First-principles data

Calculations on an O atom (bonded to 4 Zn; 3.74 Å from the defect) at an O vacancy (charge +2; the missing O was bonded to 1 In and 3 Zn; nearest metals In at 2.0 Å, Zn at 2.0 Å, Zn at 2.3 Å, Zn at 3.1 Å and Zn at 3.2 Å) in a-InGaZnO4 at a low density of 4.75 g/cm³ with r2SCAN meta-GGA (remark: such values missed their lab check; a learned potential made the glass) yield a quadrupole coupling C_Q of ¹⁷O of -2.12 MHz and a field-gradient asymmetry η of 0.57.